Simulation summary

SnSe2 on WSSe; r2SCAN+rVV10 with HSE06 band edges (remark: unreliable, as it has next to no gap); conduction band offset ΔE_c (positive if lower in WSSe): -1.70 eV
HfS2/PtTe2 vdW heterojunction; r2SCAN+rVV10 with HSE06 band edges (remark: unreliable, as it has next to no gap); conduction band offset ΔE_c (positive if lower in PtTe2): -0.712 eV
MoTe2 on Mo0.5W0.5Se2; r2SCAN+rVV10 with HSE06 band edges; conduction band offset ΔE_c (positive if lower in Mo0.5W0.5Se2): -0.0526 eV
WS2 on WSe2; r2SCAN+rVV10 with HSE06 band edges; conduction band offset ΔE_c (positive if lower in WSe2): -0.280 eV
In2Se3-oct on HgI2; r2SCAN+rVV10 with HSE06 band edges; conduction band offset ΔE_c (positive if lower in HgI2): -1.46 eV
MoTeSe on PtSe2; r2SCAN+rVV10 with HSE06 band edges; conduction band offset ΔE_c (positive if lower in PtSe2): -0.0860 eV